## a-In-Zn-O (cation ratio In:Zn = 1:1), Zn atom (bonded to 4 O; 2.76 Å from the defect) at interstitial H (charge -1; as H on metal; nearest metals Zn at 1.7 Å, Zn at 1.8 Å, Zn at 2.8 Å, Zn at 3.1 Å and In at 3.5 Å)
DFT (r2SCAN) results
remark: such values missed their lab check; a learned potential made the glass; usually not the lowest form at this charge
quadrupole coupling C_Q of ⁶⁷Zn: -21.6 MHz
field-gradient asymmetry η: 0.32

## Si-Si bond rupture of Si(OH)2-Si under attack by F⁻ (with NH4⁺) in aqueous solution, on an edge of a ten-atom cage of silicon with H caps, as on a (100) face (cluster model), 3 further explicit waters, etchant at 1 mol/L, its parts already together, associative path
r2SCAN-D4/SMD//B3LYP-D4 results
remark: this method missed its lab check
Gibbs energy of the product complex relative to the separated reactants (25 °C): -65.0 kJ/mol

## amorphous As2Se3, reaction As-Se + H2 → As-H + H-Se of one molecule with one As-Se bond, at one 2.46 Å bond picked as typical, with the attacked As bonded to 3 Se, and the leaving Se to 1 Se and 1 As at an angle of 108° to the bond, with the molecule beside it, before it reacts
r2SCAN+rVV10 results
remark: a learned potential made the glass
Bader charge of the attacked As: 0.55 e
Bader charge of the leaving Se: -0.16 e
Bader charge of the molecule's attacking H: 0.01 e
Bader charge of the transferred H: -0.06 e

## amorphous In-Ga oxide (In:Ga = 1:2), In atom (bonded to 6 O at 2.14 to 2.36 Å), defect-free, quenched sample 4
LAK on r2SCAN geometries results
remark: such values missed their lab check, which had only other elements; a learned potential made the glass; the sign means little, as η is near 1
quadrupole coupling C_Q of ¹¹⁵In: 96 MHz

## HfZrO4 (Cmmm), Pd on Hf's site
hybrid DFT (HSE06) results
distance from the Pd atom to its nearest neighbour, O (charge 0): 2.02 Å
displacement of the Pd atom from the lattice site (charge 0): 0.00 Å
distance from the Pd atom to its nearest neighbour, O (charge -1): 2.04 Å
displacement of the Pd atom from the lattice site (charge -1): 0.00 Å
distance from the Pd atom to its nearest neighbour, O (charge -2): 2.17 Å
displacement of the Pd atom from the lattice site (charge -2): 0.00 Å

## cubic diamond (C), indium on a lattice site, charge +1, spin 1, about C3v symmetry, nucleus: C with 4 C at 1.48 to 1.56 Å, 1.48 Å from the atom with the most spin, mean of 3 alike
hybrid DFT (HSE06) results
isotropic ¹³C hyperfine coupling a: -7.69 MHz
axial ¹³C hyperfine coupling b (A∥ = a + 2b): 1.10 MHz
net spin on the atom (in its Voronoi cell): 0.003 electrons
net s spin on the atom (in its PAW sphere): -0.002 electrons
net p spin on the atom (in its PAW sphere): -0.001 electrons

## Ti5Si3 (P63/mcm), He migration by the interstitial mechanism, at the highest saddle for diffusion along [001], He next to 6 Ti
DFT (r2SCAN) results
shortest He-Ti distance: 2.14 Å
distance of He from the nearest ideal Ti site: 2.02 Å
length of He's hop: 2.56 Å

## amorphous In-Ga-Zn oxide (In:Ga:Zn = 1:3:6), Zn atom (bonded to 4 O; 3.07 Å from the defect) at interstitial H (charge -1; as H on metal; nearest metals Zn at 1.6 Å, Zn at 1.8 Å, Ga at 2.5 Å, Zn at 3.1 Å and Zn at 3.3 Å)
HSE06 on r2SCAN geometries results
remark: such values missed their lab check; a learned potential made the glass; usually not the lowest form at this charge
quadrupole coupling C_Q of ⁶⁷Zn: 23.9 MHz

## beta-N4Si3, complex of a carbon substitutional on silicon and a carbon substitutional on silicon, net spin 1 μB at charge -1 and 0 μB at charge -2, in a metastable form at charge -1
hybrid DFT (HSE06) results
remark: one charge is never the lowest (negative U); such values missed their lab check
emission width at 0 K (electron capture at charge -1): 0.67 eV

## Cu substituting for Co at the coincidence interface of Si-terminated CoSi2(111) with N-terminated wurtzite AlN(000-1), one solute atom per 1.10 nm², matched at 9:13 surface cells, rotated by 13.9°, AlN strained by 0.7% and 0.7%
RPBE results
remark: the same calculation in r2SCAN missed its lab check; an idealized interface, with no sites tried inside the AlN; the conductor would break within itself first; includes a transfer of charge that parted faces wouldn't have
Rice-Wang change in the work of separation per solute atom (negative if embrittling) (solute on the AlN fracture surface): 0.83 eV

## SiH3OC(CH3)(CHC(CH3)(O))(a) → SiH2OC(CH3)(CHC(CH3)(O))(a) + H(a) over NiSi(010) (Ni/Si-terminated, axes b < a < c)
harmonic transition-state theory on rev-vdW-DF2 results
remark: this method missed its lab check on barriers; a lower, chelated state may have been missed; the barrier may be too low, as DFT didn't follow the whole path
log10 of the forward rate constant in s⁻¹ (200 °C): 11.9
log10 of the forward rate constant in s⁻¹ (300 °C): 12.2
log10 of the forward rate constant in s⁻¹ (400 °C): 12.3

## α-Al2O3, vanadium substitutional on aluminum, charge -1, spin 3/2, about C3 symmetry, nucleus: Al with 6 O at 1.84 to 2.01 Å, 2.78 Å from the atom with the most spin, mean of 3 alike
r2SCAN on HSE06 geometries results
remark: the isotropic part lacks core polarization
isotropic ²⁷Al hyperfine coupling a: 1.24 MHz
axial ²⁷Al hyperfine coupling b (A∥ = a + 2b): 0.82 MHz